{"compound": "ZrHf3Si4", "space_group": "Pm", "system": "+2.4% biaxial strain in the (001) plane", "method": "PBEsol", "density of states within about 0.2 eV of the Fermi energy [states/eV per atom]": 0.245}